- bare (-111)-oriented monoclinic HfO2 surface, one impact of a neutral 15 eV Ar atom, incident along the normal, on a line that passes 0.80 Å from O 1.2 Å below the top and 1.59 Å from Hf 1.2 Å below the top, slab at 0 K: r²SCAN molecular dynamics (remark: not checked against measurements; one trajectory, not a mean) outgoing angle of the reflected argon atom with respect to the surface normal 39 °, scattering angle of reflected Ar relative to the incident direction 141 °
- rock-salt TiN: r²SCAN + SOC (remark: not checked against measurements) Sharvin conductance per unit area through the (001) plane 1.13 ×10¹⁵ S/m², Sharvin conductance per unit area through the (110) plane 1.26 ×10¹⁵ S/m², Sharvin conductance per unit area through the (111) plane 1.32 ×10¹⁵ S/m², ballistic conductance per area, mean over all planes 1.25 ×10¹⁵ S/m²
- CH3CH2CH2* → CH3CH2CH* + H* on Ru(0001): r²SCAN+rVV10//rev-vdW-DF2 (remark: not checked against measurements) energy of reaction with all species adsorbed separately -0.50 eV
- gaseous GeCl(NH2)3, name: triaminochlorogermane: B2GP-PLYP-D3(BJ)//ωB97X-D3(BJ) (remark: not checked against measurements) vertical ionization energy 9.83 eV, adiabatic ionization potential 8.97 eV, EA_ad 0.02 eV, vertical photodetachment energy of the anion 2.25 eV
- the reaction Mo(N(CH3)2)4* → Mo(CH3NCH2)(N(CH3)2)3* + H* on Mo(110) precovered with 11.4 Si per nm², 1.75 nm² cell: RPBE//rev-vdW-DF2 (remark: includes a transfer of charge that depends on the cell, and is probably overstated) reaction barrier measured from the adsorbed reactant 1.34 eV
- a-InGaZnO4, O atom (bonded to 1 In, 1 Ga and 1 Zn; 3.03 Å from the defect) at an O vacancy holding one H (charge +1; as H on metal; the missing O was bonded to 1 In and 3 Zn; nearest metals Zn at 1.9 Å, Zn at 2.0 Å, In at 2.0 Å, Zn at 2.8 Å and Zn at 3.3 Å): LAK on r²SCAN geometries (remark: such values missed their lab check; a learned potential made the glass; includes a lasting rearrangement of the glass) ¹⁷O quadrupole coupling C_Q (eQV_zz/h) 3.87 MHz
- polar o-ZrO2 with 3.12% of the cations replaced by Mg and 1.56% of the O sites left vacant as compensation, (001) layer strained biaxially by -3%, random alloy modelled by a single Zr31MgO63 SQS, no domain walls, long axis as 1 and polarization direction as 3, fluorite taken as the nonpolar reference: LDA (remark: not checked against measurements) piezoelectric constant e31 0.39 C/m2, piezoelectric constant e32 -2.21 C/m2, piezoelectric constant e15 0.15 C/m2, piezoelectric constant e24 1.10 C/m2
- β-Si3N4(0001) functionalized with NH2 at 6.0/nm² and NH at 6.0/nm², band of the symmetric C-H stretch of CH3 bonded to Si (2 modes per cell) at the reacting site after the step N-H* + SiMe3(NMe2) → N-SiMe2(NMe2)* + CH4, lateral cell size 1.5 nm²: PBEsol (remark: not checked against measurements; the product may have lower forms; rough, from few k-points) infrared band strength per cell, summed over the two in-plane axes 6.8 km/mol
- amorphous indium gallium zinc oxide with an atomic ratio of In:Ga:Zn = 1:2:1, In atom (bonded to 5 O; 2.90 Å from the defect) at an O vacancy holding one H (charge -1; as H on metal; the missing O was bonded to 1 In and 2 Ga; nearest metals Ga at 1.9 Å, In at 2.5 Å, Ga at 2.7 Å, In at 3.0 Å and In at 3.6 Å): r2SCAN (remark: not checked against measurements; a learned potential made the glass; metals trap two of the electrons, and in HSE06 such forms are almost never as stable as charge +1; includes a lasting rearrangement of the glass; without the cell's charged background, about 0.2 eV higher per unit of positive charge; with the core hole its sign may differ) ΔE_B(In 1s, initial state) with respect to the pristine-film In average 0.64 eV, defect-induced initial-state shift in the In 1s binding energy of the same atom 0.11 eV
- the gas-phase dissociative ionization e⁻ + SnOBr2 → SnBr2 + O⁺ + 2 e⁻: ωB97M-V//ωB97X-D3(BJ) (remark: not checked against measurements) 0 K thermochemical limit for the reaction 16.07 eV
- pair of neutral Sc and W atoms in vacuum, lowest electronic state found, interaction energy divided by the bare nuclear Coulomb repulsion: scalar-relativistic r²SCAN (remark: not checked against measurements) Coulomb screening factor for atoms 0.7 Å apart 0.0198, Coulomb screening factor for atoms 0.8 Å apart 0.0132, Coulomb screening factor for atoms 0.9 Å apart 0.00881
- gaseous Sn(hmds), name: (bis(trimethylsilyl)amido)tin: binary-encounter-Bethe (BEB) theory on Hartree-Fock orbitals with an ωB97M-V threshold (remark: not checked against measurements) total electron impact ionisation cross-section at 50 eV 28.7 Å², total electron impact ionisation cross-section at 70 eV 29.8 Å², total electron impact ionisation cross-section at 100 eV 28.4 Å², total electron impact ionisation cross-section at 200 eV 21.8 Å², total electron impact ionisation cross-section at 500 eV 12.5 Å², total electron impact ionisation cross-section at 1000 eV 7.47 Å²
- amorphous Al2O3 film surface with an areal OH density of 7.2/nm², reaction Mo(CO)6 → Mo(CO)5* + CO at a full inhibitor layer of benzenethiol (bound by PhSH + OH* → C6H5S* + H2O; 2.7 per nm²), less one molecule per cell,, surface cell area 1.11 nm², p = 10 Pa: transition-state theory on optB88-vdW//r²SCAN+rVV10 (remark: not checked against measurements; one patch of a glass that a learned potential made; the slab has a lower form; with estimated vibrations) log10 of the forward rate constant from the adsorbed state (s⁻¹) at 250 °C -1.8
- mono-Cl-terminated Si(100)-(2×1) (one Cl bonded to each dimer atom), etch step (*Si)SiCl3 + *Si-Cl → *Si-*Si + SiCl4(g), where the two that stay were already bonded before the step (SiCl4 leaving, with a neighbour's Cl; once the site has reacted with 2 HCl), lateral cell area of 1.18 nm²: HSE06-D3(BJ)//r²SCAN+rVV10 with a ωB97M-V cluster correction (remark: r2SCAN+rVV10 missed its lab check on barriers; includes the strain of a crowded layer) activation barrier 1.68 eV, activation energy of the reverse reaction, measured from the adsorbed products 0.89 eV
- reaction of NH2OH, via its O atom, with the SiO2 cluster model Si(OSiH3)2(OH)-OSiH3 that breaks the Si–O bond in aqueous solution, associative attack at 1 molar etchant, with 3 more water molecules included explicitly: B3LYP-D4/C-PCM (remark: this method missed its lab check) Gibbs free energy increase at 25 °C between the two points that define the ωB97M-V barrier 100.4 kJ mol⁻¹
- Ir(111), with a quarter layer of O in fcc hollows (2×2), surface Ir atom (bonded to 9 Ir, and to Cl and Ta of the adsorbate; 1.2 Å below the adsorbate-free surface's top heavy atom) beside reacted TaCl5 (split into Cl4Ta (on Ir and O) and Cl (on Ir)), coverage 0.98 per nm²: PBEsol ΔSCF on r²SCAN+rVV10 geometries (remark: its lab check passed, but had no case like this; other products may be lower) Ir 4f7/2 binding energy (referenced to the Fermi level, calibrated to one measured line) 60.65 eV, Ir 4f7/2 binding energy shift relative to the substrate peak -0.16 eV
- gas-phase reaction Hf(OMe)3(OtBu) → Hf(OH)(OMe)3 + Me2C=CH2: ωB97M(2)//PBE0-D3(BJ) (remark: not checked against measurements) ΔH_rxn at 298 K 75.5 kJ mol⁻¹
- bare (111) face of Pt, one impact of a neutral 4 eV Xe atom, projectile launched 45° from the normal, aimed to miss one top-layer platinum atom by 1.72 Å and another by 1.99 Å, 0 K substrate, taken when the projectile feels the strongest force: r²SCAN molecular dynamics (remark: one trajectory, not a mean) instantaneous force on the projectile 6.1 eV/Å, projectile–nearest Pt distance 2.32 angstrom, depth of the projectile relative to the highest host atom (positive below, negative above) -2.15 angstrom, E_k(projectile) 2.33 eV
- reaction SbH2(NH2)(g) + e⁻ → SbH2(g) + NH2⁻(g): ωB97M-V//ωB97X-D3(BJ) (remark: not checked against measurements) 0 K thermochemical limit for the reaction 1.86 eV
- amorphous indium gallium zinc oxide with an atomic ratio of In:Ga:Zn = 1:3:2, Ga atom (bonded to 5 O; 3.39 Å from the defect) (the higher in coupling of 2 such) at interstitial H (charge +1; as a hydroxyl; nearest metals Ga at 2.5 Å, Zn at 2.7 Å, In at 2.8 Å, Ga at 3.4 Å and Ga at 3.4 Å): LAK on r²SCAN geometries (remark: such values missed their lab check; a learned potential made the glass) nuclear quadrupole coupling constant C_Q of ⁷¹Ga 15.8 MHz
- HfMoSi (Pnma, no. 62), at the r2SCAN equilibrium geometry, lattice constants ordered b < a < c: r²SCAN + Boltzmann transport with a constant mean free path (remark: this method missed its lab check; a component's sign depends on the scattering that is assumed; the bands' parts of the mean Hall coefficient nearly cancel, so unequal scattering could change even its sign) normal Hall coefficient at 295 K (low field along a, negative for n-type conduction) 1.39 ×10⁻¹⁰ m³/C, 295 K ordinary Hall coeff. (low field, B along b, − for electrons, + for holes) -4.72 ×10⁻¹⁰ m³/C, ordinary part of the weak-field Hall coefficient at 295 K for H//c (R_H < 0 if electron-like) 0.353 ×10⁻¹⁰ m³/C, direction-averaged ordinary low-field Hall coefficient R_H at 295 K (negative for electrons) -0.992 ×10⁻¹⁰ m³/C
- gaseous AlCl2(dmp), name: dichloro(3-dimethylaminopropyl)aluminium: B2GP-PLYP-D3(BJ)//ωB97X-D3(BJ) (remark: not checked against measurements; the ion is at best metastable) vertical photodetachment energy of the anion 1.43 eV
- ZB Al0.67Sc0.33N containing 12.5% yttrium (cation basis), zero stress, one Al26Sc16Y6N48 special quasirandom structure (SQS): HSE06 on r²SCAN+rVV10 geometries (remark: not checked against measurements) ΔE relative to wurtzite 152.1 meV per formula unit
- gaseous Fe(CO)3(OH2)⁻, in loosely held pieces, anion of: aquatricarbonyliron: ωB97M-V//ωB97X-D3(BJ) (remark: a ground state's spin is unsure) multiplicity of the electronic ground state 2
- bare W(110) slab, tetrakis(tert-butoxo)hafnium adsorbed on a full inhibitor layer of butanethiol (bound by BuSH → C4H9* + S* + ½ H2; 2.7 per nm²), less one molecule per cell,, surface cell area 1.48 nm², p = 10 Pa: transition-state theory on r²SCAN+rVV10 (remark: not checked against measurements; with estimated vibrations) log10 of the equilibrium site occupancy (fraction of sites) by the intact molecule at 250 °C, neglecting reactions -5.9
- wet-etch reaction in which OH⁻(aq) breaks the Si-Si bond of silicon native oxide modeled as a SiH(OSiH3)2-SiH3 cluster, associative attack at 1 molar etchant, with 3 more water molecules included explicitly: r²SCAN-D4/SMD//B3LYP-D4 (remark: this method missed its lab check) G_rel of the reactant complex (RC) at 25 °C, with the infinitely separated reactants set to zero 39.8 kJ mol⁻¹, Gibbs free energy of the first intermediate (adduct) relative to the separated reactants at 25 °C -3.7 kJ mol⁻¹, ΔG(TS2, Si–Si cleavage) vs. separated reactants at 25 °C 16.5 kJ mol⁻¹, Gibbs energy of the 2nd intermediate with respect to the infinitely separated reactants at 25 °C (bond ruptured, new group attached to the centre) -15.1 kJ mol⁻¹, Gibbs free energy of the product complex relative to the separated reactants at 25 °C -129.6 kJ mol⁻¹
- N2H4-adsorbed α-quartz SiO2 (0001) surface, 9.7 geminal silanol groups/nm², adsorbed as the whole molecule, 0.70 per square nanometre: r²SCAN+rVV10 net Bader charge of the adsorbate 0.09 e, vacuum level shift ΔE_vac due to adsorption -0.75 eV
- clean Si(001)-(2×1) under −1.5% biaxial strain, reaction N (adatom) + Si (top layer) → N (top layer) + Si (adatom) (an adatom's exchange into the top layer), 2.29 nm² slab cell: rev-vdW-DF2//r²SCAN+rVV10 (remark: not checked against measurements) activation barrier 0.76 eV, reverse barrier height E_b,rev 0.43 eV, energetic span δE, max(E_j − E_i) with state j after state i 0.82 eV
- amorphous indium gallium zinc oxide with an atomic ratio of In:Ga:Zn = 10:1:1, O atom (bonded to 3 In; to 4 In without the defect; 2.74 Å from the defect) at interstitial H (charge -1; as a hydroxyl; nearest metals In at 2.4 Å, In at 2.5 Å, In at 2.6 Å, In at 2.9 Å and In at 3.1 Å): r2SCAN (remark: such values missed their lab check; a learned potential made the glass; it may ionize in a larger cell; metals trap two of the electrons, and in HSE06 such forms are almost never as stable as charge +1) ¹⁷O quadrupole coupling C_Q (eQV_zz/h) -3.06 MHz, EFG asymmetry parameter η 0.69
- [Ru(CH3O3S)(H2O)5]²⁺ complex in water, octahedral, doublet, ligand bound by 1 sulfuryl O; ligand, in any protonation state: methanesulfonate: B3LYP-D4/C-PCM with no outer waters bond distance d(O–H) for the H with the most positive atomic charge 0.975 angstrom, vibrational ZPE 476.8 kJ mol⁻¹, ligancy of Ru 6
- gaseous TiH, name: titanium monohydride: PBE0-D3(BJ)//ωB97X-D3(BJ) (remark: not checked against measurements) vertical ionization energy 6.71 eV, adiabatic ionization potential 6.70 eV, vertical electron affinity EA_v 0.55 eV, EA_ad 0.57 eV, vertical photodetachment energy of the anion 0.60 eV
- amorphous indium gallium zinc oxide with an atomic ratio of In:Ga:Zn = 1:3:6, O atom (neighbours Ga at 1.88 Å (which has 4 O), Zn at 2.00 Å (3 O), Zn at 2.05 Å (4 O), Zn at 2.38 Å (5 O); 2.46 Å from the defect) at an O vacancy (charge +1; the missing O was bonded to 1 Ga and 3 Zn; nearest metals Zn at 1.7 Å, Zn at 1.9 Å, Zn at 2.2 Å, Zn at 2.9 Å and Ga at 2.9 Å): HSE06 on r²SCAN geometries (remark: a learned potential made the glass; this form is never the stable one in HSE06) s-orbital spin population in the atom's PAW sphere 0.004 electrons, spin-up minus spin-down p occupancy of the atom's PAW sphere 0.027 electrons